DFT results

wurtzite ZnO [P63mc], S on O's site, net spin 0 μB at charge +2 and 1 μB at charge +1 by DD-r2SCAN (remark: one charge is never the lowest (negative U)) => (2+/1+) charge transition level above the VBM 0.52 eV, (2+/1+) charge transition level below the CBM 2.83 eV
polar orthorhombic hafnia [No. 29], C-La pair (C(O)–La(Hf)), lowest-energy configuration for each charge state by HSE06 (remark: not checked against measurements) => (0/1−) charge transition level above the VBM 3.27 eV, pressure coefficient of ε(0/-1) − EV -2 meV/GPa, pressure coefficient of EC − ε(0/-1) 11 meV/GPa
interstitial W inside the layer of free-standing monolayer WSi₂N₄ by r2SCAN+rVV10 (remark: such values missed their lab check) => (2+/1+) charge transition level above the VBM -0.57 eV, (2+/1+) charge transition level below the CBM 2.81 eV, ε(+2/+1) vs. vacuum -5.78 eV, (1−/2−) charge transition level above the VBM 2.71 eV, (1−/2−) charge transition level below the CBM -0.47 eV, ε(-1/-2) vs. vacuum -2.51 eV
alpha-Al2O3 [R-3c], Zn on Al's site next to interstitial H, net spin 1 μB at charge -1 and 0 μB at charge -2 by HSE06 (remark: one charge is never the lowest (negative U); the pair isn't bound at some charges) => (1−/2−) charge transition level above the VBM 5.25 eV, (1−/2−) charge transition level below the CBM 2.87 eV